When the reaction SiMe2(NMe2)2 → SiMe2(NMe2)* + NMe2* (with one of the surface's OH pulled off it and onto the Si in the product's settled form, so that the unit has no bond to the surface; SiMe2(NMe2)2 = bis(dimethylamino)dimethylsilane) on OH-terminated amorphous Al2O3 (7.2 OH nm⁻²) (supercell area of 1.11 nm²) is calculated with rev-vdW-DF2//r²SCAN+rVV10 (remark: not checked against measurements; a product has no bond to the surface, and might desorb; one patch of a glass that a learned potential made; other bonds change too; the slab has a lower form), the reaction energy (from the separated reactants to the adsorbed products, with the surface annealed) is -1.28 eV.
When the reaction O-H* + Cu(dmap)2 → O-Cu(dmap)* + Hdmap (Cu(dmap)2 = bis(1-dimethylamino-2-propoxo)copper) on methylated amorphous SiO2 with 2.8 Si-CH3/nm² and 1.4 OH/nm² (model of SiOCH) (supercell area of 1.45 nm²) is calculated with rev-vdW-DF2//r²SCAN+rVV10 (remark: not checked against measurements; one patch of a glass that a learned potential made; the slab may have a lower form), the reaction energy (from the separated reactants to the adsorbed products) is -0.95 eV, the reaction energy (from the separated reactants to the separated products) is 0.00 eV and the desorption energy of the gaseous product is 0.95 eV.
We ran optB88-vdW//r²SCAN+rVV10 on the reaction O-H* + Hf(OiPr)4 → O-Hf(OiPr)3* + iPrOH (Hf(OiPr)4 = tetraisopropoxohafnium) at a full inhibitor layer of (dimethylamino)trimethylsilane (bound by SiMe3(NMe2) + H* → SiC3H9* + C2H7N; 2.5 per nm²) on OH-terminated amorphous HfO2 (6.7 OH nm⁻²) (supercell area of 1.19 nm²) (remark: not checked against measurements; a surface atom is drawn up, over an unknown barrier; one patch of a glass that a learned potential made) and found that its reaction energy (from the separated reactants to the adsorbed products) is -0.85 eV and its reaction energy (from the separated reactants to the separated products) is -0.06 eV.
When the reaction O-H* + Ru(EtCp)2 → O-Ru(EtCp)* + EtCpH (Ru(EtCp)2 = bis(ethylcyclopentadienyl)ruthenium) at a full inhibitor layer of butylphosphonic acid (bound by BuPO3H2 + OH* → PC4H10O3* + H2O; 3.4 per nm²), less one molecule per cell, on amorphous MoO3 with 4.1 OH/nm² (model of the native oxide on Mo) (supercell area of 1.46 nm²) is calculated with r²SCAN+rVV10 (remark: not checked against measurements; a spectator ligand has slipped on or left its metal; a structure isn't fully relaxed; one patch of a glass that a learned potential made; the reference layer relaxed to a lower form), the reaction energy (from the separated reactants to the adsorbed products) is 1.22 eV.
We ran optB88-vdW//r²SCAN+rVV10 on the reaction [C2H5S]* + Mo(CO)6 → [C2H5S]Mo(CO)5* + CO at a full inhibitor layer of ethanethiol (bound by EtSH → C2H5S* + ½ H2; 5.0 per nm²) on bare (100) face of TiN (supercell area of 1.78 nm²) (remark: not checked against measurements; other bonds change too) and found that its reaction energy (from the separated reactants to the adsorbed products) is 0.47 eV and its reaction energy (from the separated reactants to the separated products) is 0.49 eV.
When the reaction Cu(dmap)2 → C10H23CuN2O2* + H* (by C-H scission; Cu(dmap)2 = bis(1-dimethylamino-2-propoxo)copper) on clean Ru(0001) surface (supercell area of 1.57 nm²) is calculated with optB88-vdW//r²SCAN+rVV10 (remark: not checked against measurements; other bonds change too), the reaction energy (from the separated reactants to the adsorbed products) is -4.36 eV.
We ran rev-vdW-DF2//r²SCAN+rVV10 on the reaction [C12H28NSi]* + Mo(CO)6 → [C12H28NSi]Mo(CO)5* + CO at a full inhibitor layer of (dimethylamino)dimethyl(octyl)silane (bound by SiMe2(nOct)(NMe2) → SiC12H28N* + ½ H2; 2.6 per nm²) on clean Mo(110) surface (supercell area of 1.54 nm²) (remark: not checked against measurements) and found that its reaction energy (from the separated reactants to the adsorbed products) is 0.38 eV and its reaction energy (from the separated reactants to the separated products) is 0.53 eV.
When the reaction ZrCl4 → ZrCl3* + Cl* at a full inhibitor layer of aniline (bound by aniline → C6H6N* + ½ H2; 2.7 per nm²) on clean W(110) surface (supercell area of 1.48 nm²) is calculated with rev-vdW-DF2//r²SCAN+rVV10 (remark: not checked against measurements), the reaction energy (from the separated reactants to the adsorbed products) is -1.05 eV.
We ran RPBE//r²SCAN+rVV10 on the reaction Ru(tmm)(CO)3 → Ru(tmm)(CO)2* + CO* (Ru(tmm)(CO)3 = tricarbonyl(trimethylenemethane)ruthenium) on clean Cu(110) surface (supercell area of 1.08 nm²) (remark: not checked against measurements) and found that its reaction energy (from the separated reactants to the adsorbed products, with the surface annealed) is 0.62 eV.
We ran optB88-vdW//r²SCAN+rVV10 on the reaction Ta(NMe2)5 → Ta(NMe2)4* + NMe2* (Ta(NMe2)5 = pentakis(dimethylamido)tantalum) at a full inhibitor layer of bis(dimethylamino)dimethylsilane (bound by SiMe2(NMe2)2 → SiC4H12N* + C2H6N*; 1.3 per nm²) on clean c-TaN(100), distorted (supercell area of 1.54 nm²) (remark: not checked against measurements; a product has no bond to the surface, and might desorb; its electronic state is in doubt; the ideal slab's distortion is peculiar to this cell) and found that its reaction energy (from the separated reactants to the adsorbed products) is -0.39 eV.
We ran rev-vdW-DF2//r²SCAN+rVV10 on the reaction N-H* + RuCp2 → N-Ru(C5H5)* + CpH (RuCp2 = bis(cyclopentadienyl)ruthenium) on Si(100)-(2×1), with one NH2 and one H on each dimer, and every NH2 on the same side of the row (1.18 nm² cell) (remark: not checked against measurements) and found that its reaction energy (from the separated reactants to the adsorbed products) is 1.02 eV, its reaction energy (from the separated reactants to the separated products) is 2.40 eV, its reaction energy (from the separated reactants to the separated products, with the surface annealed) is 1.48 eV and its desorption energy of the gaseous product is 1.39 eV.